rhombohedral CdAlSbTe (space group R3m, #160), hole transport by HSE06+SOC => Seebeck coefficient (1e+18 cm⁻³ doping, 900 K) 586 uV/K, Seebeck coefficient (1e+19 cm⁻³ doping, 900 K) 391 uV/K, Seebeck coefficient (1e+20 cm⁻³ doping, 900 K) 214 uV/K, Seebeck coefficient (1e+21 cm⁻³ doping, 900 K) 83 uV/K
triclinic ZnAu₂(CN)₈·8H₂O (space group P1̄, #2), hole transport by HSE06+SOC (remark: The holes are so heavy that they may hop rather than move in bands, which the calculation assumes) => Seebeck coefficient (1e+18 cm⁻³ doping, 600 K) 717 uV/K, Seebeck coefficient (1e+19 cm⁻³ doping, 600 K) 518 uV/K, Seebeck coefficient (1e+20 cm⁻³ doping, 600 K) 318 uV/K, Seebeck coefficient (1e+21 cm⁻³ doping, 600 K) 97 uV/K
MgIn2N2 (space group R-3m), at 300 K by r²SCAN => median mean free path of heat-carrying phonons 35 nm, median vg of heat-carrying phonons 2.8 km s⁻¹, median phonon scattering time for heat-carrying modes 12 ps
monoclinic CuCo₂F₉ (space group C2, #5) by r²SCAN+U => total magnetic moment per atom 0.00 μB per atom
tetragonal LiBiPd₂O₄ (space group P4/nmm, #129), T = 600 K by r²SCAN => third- to second-order force ratio F3/F2 in percent at classical thermal displacements 22, % of heat-carrying phonon scattering from 4ph processes 9, percentage of κ_lat carried by phonon coherences 4
cristobalite-type BAsO4 (space group I-4), at 300 K by r²SCAN => frequency at which the normalised accumulated lattice thermal conductivity reaches 50% 95 1/cm, frequency at which the normalised accumulated lattice thermal conductivity reaches 90% 190 1/cm
monoclinic Ge₃SeS₂ (space group P2₁/m, #11), hole transport by r²SCAN+SOC (remark: The undoped crystal's own electrons and holes change the coefficient by 10 μV/K or more up to 10¹⁸ per cm³ at 600 K and up to 10¹⁹ at 900 K, and the second set's often at heavier doping and lower temperature too. Those values, of which some even have their sign reversed, hang on the gap, and on giving electrons and holes the same relaxation time. r2SCAN usually makes a gap too narrow. HSE06 gives these bands a gap of 0.88 eV) => Seebeck coefficient (1e+18 cm⁻³ doping, 300 K) 486 uV/K, Seebeck coefficient (1e+19 cm⁻³ doping, 300 K) 290 uV/K, Seebeck coefficient (1e+20 cm⁻³ doping, 300 K) 114 uV/K, Seebeck coefficient (1e+21 cm⁻³ doping, 300 K) 34 uV/K
orthorhombic Bi₄Se₃S₃ (space group Pmc2₁, #26) by r²SCAN+rVV10 => u_rms(S) along a at 298 K 0.111 angstrom, rms displacement of S along the b axis at 298 K 0.107 angstrom, rms thermal displacement of S atoms parallel to c at 298 K 0.117 angstrom
orthorhombic Cs₂Pt₃Se₄ (space group Fmmm, #69) by r²SCAN+rVV10 => heat of formation -0.81 eV per atom
trigonal LaRhSbO₆ (space group P312, #149) by PBEsol+U => static dielectric constant κ 16.3
rhombohedral PdAu₂Zn₂ (space group R3̄m, #166) by PBEsol+SOC => Tc with μ* = 0.10 0.00 K, Tc with μ* = 0.16 0.00 K
rhombohedral SrPd₄O₈ (space group R3̄m, #166), T = 300 K by r²SCAN => frequency at which the normalised accumulated lattice thermal conductivity reaches 50% 79 1/cm, frequency at which the normalised accumulated lattice thermal conductivity reaches 90% 252 1/cm
triclinic Mn₂FeGaO₆ (space group P1, #1), T = 300 K by r²SCAN+U => phononic part of the thermal conductivity 7.7 W/mK, isotopically pure κph 7.8 W/mK, lattice thermal conductivity of a polycrystal with 100 nm grains 5.3 W/mK, lattice thermal diffusivity αL 2.5 mm²/s, constant-volume heat capacity 3.14 MJ/(m³ K), specific-heat-weighted anharmonic phonon linewidth in percent of frequency 2.1
rhombohedral LuSF (space group R3̄m, #166) by r²SCAN => shortest Lu–F bond length 2.29 angstrom, shortest Lu–S bond length 2.68 angstrom
trigonal Ag₂Cr₂TiS₆ (space group P3̄1m, #162) by r²SCAN => rms thermal displacement of S atoms parallel to c at 298 K 0.112 angstrom, root-mean-square displacement of sulfur perpendicular to the c axis at 298 K 0.092 angstrom
monoclinic Ag₂In₂Te₃Se (space group C2, #5), T = 300 K by r²SCAN+rVV10 => frequency at which the normalised accumulated lattice thermal conductivity reaches 50% 18 1/cm, frequency at which the normalised accumulated lattice thermal conductivity reaches 90% 70 1/cm
hexagonal rubidium trifluorozincate (space group P6₃/mmc, #194) by r²SCAN => high-frequency edge of the phonon DOS 510 1/cm, DOS-weighted average phonon frequency ωav 208 1/cm, Debye temperature from the mean phonon frequency 398 K, width of the largest phonon bandgap 0 1/cm, zero-point energy 38.6 meV/atom, constant-volume specific heat capacity at 298 K 0.543 kJ/(kg K)
CaNiCu (space group Imma) by r²SCAN => bulk resistivity at room temperature 15.0 μΩ-cm
tetragonal GdMoO₄ (space group I4₁/amd, #141) by r²SCAN+U (remark: has imaginary modes) => most negative vibrational frequency of the lattice -327 1/cm, high-frequency edge of the phonon DOS 895 1/cm
tetragonal Cs₂Pb(NO₃)₂Cl₂ (space group I4₁/amd, #141), conduction electrons by r²SCAN+SOC => Seebeck coefficient (1e+18 cm⁻³ doping, 600 K) -560 uV/K, Seebeck coefficient (1e+19 cm⁻³ doping, 600 K) -361 uV/K, Seebeck coefficient (1e+20 cm⁻³ doping, 600 K) -162 uV/K, Seebeck coefficient (1e+21 cm⁻³ doping, 600 K) -23 uV/K
SrCo(PO4)2 (space group C2/m) by r²SCAN+U and HSE06 => highest polar longitudinal optical phonon frequency 1163 1/cm
tetragonal Ta₅As₄ (space group I4/m, #87) by r²SCAN => rms atomic displacement of tantalum per Cartesian direction at 0 K 0.027 angstrom, rms atomic displacement of arsenic per Cartesian direction at 0 K 0.036 angstrom
orthorhombic BaNb₈O₁₄ (space group Pbam, #55), T = 600 K by r²SCAN => κL along a 2.7 W/mK, κL along b 3.2 W/mK, κL along c 3.9 W/mK
orthorhombic Ca₅Al₂P₆ (space group Pbam, #55), T = 600 K by r²SCAN => third- to second-order force ratio F3/F2 in percent at classical thermal displacements 26, % of heat-carrying phonon scattering from 4ph processes 10, percentage of κ_lat carried by phonon coherences 19
cadmium ferrite (CdFe₂O₄), T = 300 K by r²SCAN+U => ω at 50% κph accumulation (100 nm grains) 77 1/cm, ω at 90% κph accumulation (100 nm grains) 231 1/cm
hexagonal Hf₅Sn₄ (space group P6₃/mcm, #193) by r²SCAN => average vibrational frequency of the hafnium atoms 110 1/cm, average vibrational frequency of the tin atoms 142 1/cm
monoclinic Ca₂LuRuO₆ (space group P2₁/c, #14) by r²SCAN => u_rms(Ca) along a at 298 K 0.084 angstrom, rms displacement of Ca along the b axis at 298 K 0.079 angstrom, rms thermal displacement of Ca atoms parallel to c at 298 K 0.089 angstrom, u_rms(Lu) along a at 298 K 0.063 angstrom, rms displacement of Lu along the b axis at 298 K 0.061 angstrom, rms thermal displacement of Lu atoms parallel to c at 298 K 0.064 angstrom
Al8C3N4 (space group R-3m) by r²SCAN+SOC (remark: The undoped crystal's own electrons and holes change the coefficient by 10 μV/K or more up to 10²¹ per cm³ at 300 K, up to 10²¹ at 600 K and up to 10²¹ at 900 K, and the second set's often at heavier doping and lower temperature too. Those values, of which some even have their sign reversed, hang on the overlap, and on giving electrons and holes the same relaxation time. r2SCAN can close a real gap. HSE06 gives these bands no gap) => σ/τ (undoped, 300 K) 77 ×10¹⁸ per Ω m s, σ/τ (undoped, 600 K) 77 ×10¹⁸ per Ω m s, σ/τ (undoped, 900 K) 77 ×10¹⁸ per Ω m s
rhombohedral cadmium carbodiimide (space group R3̄m, #166) by r²SCAN => rms thermal displacement of Cd atoms parallel to c at 298 K 0.094 angstrom, root-mean-square displacement of cadmium perpendicular to the c axis at 298 K 0.096 angstrom, rms thermal displacement of C atoms parallel to c at 298 K 0.082 angstrom, root-mean-square displacement of carbon perpendicular to the c axis at 298 K 0.098 angstrom, rms thermal displacement of N atoms parallel to c at 298 K 0.084 angstrom, root-mean-square displacement of nitrogen perpendicular to the c axis at 298 K 0.116 angstrom
rhombohedral Mg₄ZnSe₅ (space group R3m, #160) by r²SCAN+rVV10 => pressure derivative of the highest mode frequency 7.2 cm-1/GPa, −∂ln ν/∂ln V for the topmost phonon mode 1.13, smallest Gruneisen parameter of phonon modes at 50 cm-1 and above -2.0, B 53 GPa
Mg6SiO8 (space group Fm-3m), electrons by HSE06+SOC => Seebeck coefficient (1e+18 cm⁻³ doping, 900 K) -515 uV/K, Seebeck coefficient (1e+19 cm⁻³ doping, 900 K) -319 uV/K, Seebeck coefficient (1e+20 cm⁻³ doping, 900 K) -141 uV/K
trigonal Ba₃MgSi₂O₈ (space group P3̄, #147), T = 300 K by r²SCAN => ω at 50% κph accumulation (100 nm grains) 93 1/cm, ω at 90% κph accumulation (100 nm grains) 404 1/cm